First-principles data

At the r2SCAN+rVV10 level, KNbWO6 in Ima2 shows an average volume per atom of 16 Å3/atom.

At the DFT-r2SCAN level, MnNi7 in Fm-3m shows an average volume per atom of 11 Å3/atom.